Calculated properties

Formula; Symmetry; System; Theory; Result
cubic Ni₂AuSn; No. 225; (110) surface plane, 4.3 Å thick film; PBE; vacuum work function 4.6 eV
orthorhombic HfWVIrO₈; No. 47; -; r2SCAN+rVV10; computed E_g 0.0 eV
3R-MoSe₂; No. 160; sheet, 2L; LDA; hole eff. mass (directional harmonic avg.) 1.319 m₀
trigonal MgCd₂ZnO₄; No. 156; Cd-site Li (site 1 of 2), sublattice concentration 1/8; HSE06; "computed largest E_g near the Fermi energy 1.644 eV; computed gap between the highest occupied and lowest unoccupied levels 0.000 eV"